Mo3Si (Pm-3n), freestanding 1.12-nm-thick (110)-oriented thin film, 13 atomic layers, both faces Si-terminated, 300 K, current along [001] / r2SCAN (remark: not checked against measurements) / ballistic electrical conductance per unit width with a rigid -0.2 eV shift of the Fermi level 6.67 G₀/nm / ballistic electrical conductance per unit width with a rigid -0.1 eV shift of the Fermi level 7.04 G₀/nm / ballistic electrical conductance per unit width with a rigid +0.1 eV shift of the Fermi level 9.10 G₀/nm / ballistic electrical conductance per unit width with a rigid +0.2 eV shift of the Fermi level 9.67 G₀/nm
Pt2Al3 (P-3m1), freestanding 2.08-nm-thick (0001)-oriented thin film, 20 atomic layers, both faces Al-terminated and cut 0.97 Å above the next Pt layer, 300 K, current along [11-20] / RPBE on rescaled r²SCAN geometries (remark: not checked against measurements) / ballistic electrical conductance per unit transverse length 12.5 G₀/nm / ballistic conductance per unit cross-sectional area 0.461 ×10¹⁵ S/m² / ballistic conductance per area normalized to the bulk value 0.974 / conductivity relative to bulk at the same constant relaxation time 0.926
W (Im-3m), freestanding 1.12-nm-thick (110)-oriented thin film, 5 atomic layers, with 7 H atoms/nm² adsorbed in an ordered layer on the top face, 300 K, current along [1-1-1] / PBEsol + non-self-consistent spin-orbit coupling on rescaled r²SCAN geometries (remark: not checked against measurements) / ballistic electrical conductance per unit width with a rigid -0.2 eV shift of the Fermi level 12.6 G₀/nm / ballistic electrical conductance per unit width with a rigid -0.1 eV shift of the Fermi level 13.0 G₀/nm / ballistic electrical conductance per unit width with a rigid +0.1 eV shift of the Fermi level 14.9 G₀/nm / ballistic electrical conductance per unit width with a rigid +0.2 eV shift of the Fermi level 15.3 G₀/nm
RhSi (Pnma), free-standing 1.28 nm thick (001) film, 16 atomic layers, both faces Si-terminated and cut 0.93 Å above the next Rh layer, 300 K, current along [010] / PBEsol + non-self-consistent spin-orbit coupling on rescaled r²SCAN geometries (remark: not checked against measurements) / ballistic electrical conductance per unit width with a rigid -0.2 eV shift of the Fermi level 6.49 G₀/nm / ballistic electrical conductance per unit width with a rigid -0.1 eV shift of the Fermi level 6.80 G₀/nm / ballistic electrical conductance per unit width with a rigid +0.1 eV shift of the Fermi level 9.76 G₀/nm / ballistic electrical conductance per unit width with a rigid +0.2 eV shift of the Fermi level 11.1 G₀/nm